DFT results

Calculations on Pb2MgGeSe4 [Pmm2, no. 25] with DFT-HSE06 yield a lattice parameter along the a axis of 4.085 Å, a lattice parameter b of 5.942 Å, a unit-cell edge length c of 8.401 Å, a volumetric mass density of 6.737 g/cm³, a mean nearest-neighbour distance of 2.817 Å and an average distance d_avg from Se to the 6 nearest atoms of 2.949 Å.

Calculations on La2SbTe3 [P4/nmm, no. 129] with DFT-r2SCAN yield a lattice parameter along the a axis of 4.489 Å, a unit-cell edge length c of 19.04 Å, a volumetric mass density of 6.772 g/cm³, a mean nearest-neighbour distance of 3.256 Å and a shortest interatomic distance d_min of 3.174 Å.

With DFT-r2SCAN, we obtain for La2Pd3InSi4 [P-4m2, no. 115] a lattice parameter along the a axis of 4.293 Å and a unit-cell edge length c of 10.40 Å.

With DFT-PBEsol, we obtain for Rb2LiHgF6 [Fm-3m, no. 225] a lattice parameter along the a axis of 8.467 Å, a volumetric mass density of 5.390 g/cm³, a mean nearest-neighbour distance of 2.253 Å and an average distance d_avg from Rb to the 12 nearest atoms of 2.994 Å.

With DFT-r2SCAN, we obtain for BaCaMgAu2 [I-4m2, no. 119] a lattice parameter along the a axis of 4.620 Å and a unit-cell edge length c of 13.13 Å.

Calculations on a Tl atom occupying an In lattice site (Tl_In) in ScInMnSe3 [Cmcm, no. 63] (1 in 6) with DFT-PBEsol (remark: not the ground state) yield a lattice parameter along the a axis of 3.867 Å, a lattice parameter b of 13.52 Å, a unit-cell edge length c of 10.40 Å, a ⟨dNN⟩ (dopant site, 10-fold coordination) of 3.304 Å and a ΔV/V (per-atom volumes) of 1.143 %.

Calculations on AuAsO4 [I-4] with DFT-HSE06 yield a lattice parameter along the a axis of 6.039 Å, a unit-cell edge length c of 4.559 Å, a volumetric mass density of 6.709 g/cm³, a mean nearest-neighbour distance of 1.743 Å and a shortest interatomic distance d_min of 1.696 Å.

Calculations on Al substituting for Ge in K4Au7Ge2 [R-3m] (1 in 4) with DFT-r2SCAN yield a lattice parameter along the a axis of 6.514 Å, a unit-cell edge length c of 28.12 Å, a ⟨dNN⟩ (dopant site, 4-fold coordination) of 2.471 Å and a ΔV/V (per-atom volumes) of 0.506 %.

With DFT-r2SCAN, we obtain for Ga2Al3O8 [C2/m, no. 12] a lattice parameter along the a axis of 9.727 Å, a lattice parameter b of 5.710 Å and a unit-cell edge length c of 4.896 Å.

Calculations on a Bi atom occupying a S lattice site (Bi_S) in Cu2HgSiS2Te2 [C2, no. 5] (1 in 8) with DFT-r2SCAN yield a lattice parameter along the a axis of 12.53 Å, a lattice parameter b of 5.855 Å, a unit-cell edge length c of 5.833 Å, a ⟨dNN⟩ (dopant site, 3-fold coordination) of 2.628 Å and a ΔV/V (per-atom volumes) of 2.921 %.

With r²SCAN+D3(BJ), we obtain for a Se atom occupying a Te lattice site (Se_Te) in SiTeI [C2/m, no. 12] (8.33% Se) (remark: doubtful: the k-mesh, or the interpolation on it, may be too coarse) a lattice parameter along the a axis of 15.09 Å, a lattice parameter b of 3.886 Å, a unit-cell edge length c of 7.979 Å and a ΔV/V (per-atom volumes) of -0.559 %.

Calculations on Ag5Cu4 [I4/mmm, no. 139] with DFT-r2SCAN yield a lattice parameter along the a axis of 2.856 Å and a unit-cell edge length c of 32.45 Å.

With DFT-r2SCAN, we obtain for Se substituting for S (site 3 of 3) in Zn6S5Te [R3] (1 in 20) a lattice parameter along the a axis of 6.752 Å, a unit-cell edge length c of 19.21 Å, a ⟨dNN⟩ (dopant site, 4-fold coordination) of 2.434 Å and a ΔV/V (per-atom volumes) of 0.648 %.

Calculations on ZrMoGe [Pnma, no. 62] with DFT-r2SCAN yield a lattice parameter along the a axis of 7.037 Å, a lattice parameter b of 3.569 Å, a unit-cell edge length c of 8.344 Å, a volumetric mass density of 8.235 g/cm³, a mean nearest-neighbour distance of 2.645 Å and a shortest interatomic distance d_min of 2.581 Å.

With DFT-r2SCAN, we obtain for Sc15TaPt4Pd8Zn4 [R3m, no. 160] a lattice parameter along the a axis of 9.295 Å and a unit-cell edge length c of 23.02 Å.

Calculations on a K atom occupying a Sr lattice site (K_Sr) (11-fold site) in Sr6PtBi2 [P-62m, no. 189] (1 in 18) with DFT-r2SCAN yield a lattice parameter along the a axis of 8.888 Å, a unit-cell edge length c of 4.809 Å, a ⟨dNN⟩ (dopant site, 11-fold coordination) of 3.834 Å and a ΔV/V (per-atom volumes) of 0.248 %.

With DFT-r2SCAN, we obtain for MgTi2C [R3m, no. 160] a lattice parameter along the a axis of 3.094 Å and a unit-cell edge length c of 22.39 Å.

With DFT-r2SCAN, we obtain for an Y atom occupying a Hf lattice site (Y_Hf) in MnHfF6 [Fm-3m, no. 225] (1 in 4) a lattice parameter along the a axis of 8.201 Å, a ⟨dNN⟩ (dopant site, 6-fold coordination) of 2.166 Å and a ΔV/V (per-atom volumes) of -0.307 %.

Calculations on a (001)-oriented film of TiCoGa2 (about 9 Å thick (on the ordered crystal's own axes)) with DFT-PBEsol yield a lattice parameter along the a axis of 3.962 Å, a lattice parameter b of 9.120 Å, a mean nearest-neighbour distance of 2.407 Å and a separation of the outermost nuclei along the surface normal of 8.510 Å.

With DFT-r2SCAN, we obtain for Cl substituting for O (next to 3 Ca and 3 Cd) in Ca2CdO3 [P-3m1] (1 in 12) a lattice parameter along the a axis of 3.453 Å, a unit-cell edge length c of 8.409 Å, a ⟨dNN⟩ (dopant site, 6-fold coordination) of 2.643 Å and a ΔV/V (per-atom volumes) of 6.360 %.

With DFT-r2SCAN, we obtain for Li substituting for Ti (6-fold site) in Ti3C2Si [P63/mmc] (5.56% Li) a lattice parameter along the a axis of 3.076 Å, a unit-cell edge length c of 17.70 Å, a ⟨dNN⟩ (dopant site, 6-fold coordination) of 2.275 Å and a ΔV/V (per-atom volumes) of 0.638 %.

With r²SCAN+D3(BJ), we obtain for V2Se3 [C2/m, no. 12] a lattice parameter along the a axis of 13.00 Å, a lattice parameter b of 3.197 Å, a unit-cell edge length c of 11.35 Å, a volumetric mass density of 5.811 g/cm³, a mean nearest-neighbour distance of 2.455 Å and a lattice angle β of the conventional cell of 124.8 deg.

With DFT-r2SCAN, we obtain for In3Ga3N5As [Cm, no. 8] a lattice parameter along the a axis of 13.10 Å, a lattice parameter b of 3.447 Å and a unit-cell edge length c of 8.397 Å.

With DFT-r2SCAN, we obtain for RbTl2TaSe4 [I-42m, no. 121] a lattice parameter along the a axis of 7.956 Å, a unit-cell edge length c of 8.374 Å, a volumetric mass density of 6.210 g/cm³, a mean nearest-neighbour distance of 2.743 Å and an average distance d_avg from Ta to the 4 nearest atoms of 2.405 Å.

With DFT-r2SCAN, we obtain for Mo3IrPtAl3 [R3, no. 146] a lattice parameter along the a axis of 6.935 Å and a unit-cell edge length c of 8.634 Å.

Calculations on LiNbO3-type ZnTiO3 [R3c, no. 161] with DFT-PBEsol yield a lattice parameter along the a axis of 5.071 Å and a unit-cell edge length c of 13.72 Å. When ZnTiO3 (R3c) is measured, a = 5.095, c = 13.718 Å (LiNbO3 type).

Calculations on Au substituting for Hg in RbHgSbSe3 [P21/c] (1 in 4) with DFT-r2SCAN yield a lattice parameter along the a axis of 8.023 Å, a lattice parameter b of 11.29 Å, a unit-cell edge length c of 8.940 Å, a ⟨dNN⟩ (dopant site, 4-fold coordination) of 2.887 Å and a ΔV/V (per-atom volumes) of 0.068 %.

Calculations on a La atom occupying a Ba lattice site (La_Ba) (site 2 of 4) in Ba5CrN5 [C2/m, no. 12] (1 in 20) with DFT-r2SCAN yield a lattice parameter along the a axis of 10.49 Å, a lattice parameter b of 11.64 Å, a unit-cell edge length c of 9.536 Å, a ⟨dNN⟩ (dopant site, 7-fold coordination) of 2.781 Å and a ΔV/V (per-atom volumes) of -0.985 %.

With DFT-r2SCAN, we obtain for Sr2ZnIn2 [C2/m, no. 12] a lattice parameter along the a axis of 11.89 Å, a lattice parameter b of 4.809 Å and a unit-cell edge length c of 12.02 Å.

With rVV10, we obtain for a Te atom occupying a Se lattice site (Te_Se) in FeRhSe2 [P-4m2, no. 115] (12.5% Te) (remark: doubtful) a lattice parameter along the a axis of 3.862 Å, a unit-cell edge length c of 5.633 Å, a ⟨dNN⟩ (dopant site, 4-fold coordination) of 2.624 Å and a ΔV/V (per-atom volumes) of 4.673 %.

With DFT-r2SCAN, we obtain for a Sc atom occupying a Nb lattice site (Sc_Nb) in Nb2Zn3Ga [R-3m, no. 166] (1 in 8) a lattice parameter along the a axis of 5.005 Å, a unit-cell edge length c of 12.49 Å, a ⟨dNN⟩ (dopant site, 16-fold coordination) of 3.014 Å and a ΔV/V (per-atom volumes) of 1.205 %.

Calculations on CoNiGe2 [Pmn21, no. 31] with DFT-r2SCAN yield a lattice parameter along the a axis of 3.381 Å, a lattice parameter b of 5.222 Å, a unit-cell edge length c of 5.914 Å, a volumetric mass density of 8.360 g/cm³, a mean nearest-neighbour distance of 2.317 Å and a shortest interatomic distance d_min of 2.304 Å.